* RhSn3 (space group Cmce): r²SCAN+rVV10 bulk modulus 94 GPa